ZnSbF5 in C2/c, monoclinic | r²SCAN | volume: 15 A^3/atom